| crystal | symmetry | functional | bulk modulus K [GPa] |
|---|---|---|---|
| Ti11B18C2 | P-6m2 | DFT (r2SCAN) | 259 |
| zinc-blende cobalt mononitride | - | DFT (r2SCAN) | 198 |
| AgBaSb | P6₃/mmc | r2SCAN+rVV10 | 46 |
| AlFe₂Os | P4₂/mmc | DFT (r2SCAN) | 209 |
| Li₂N₂V | P4₂/nmc | DFT (r2SCAN) | 114 |
| FeGa₂In₂NO₆ | P6₃mc | r2SCAN+U | 192 |
| Be₂N₆Si₃Zn | C222 | DFT (r2SCAN) | 232 |
| AlCoFeO₇Sc₂ | P6₃mc | r2SCAN+U | 190 |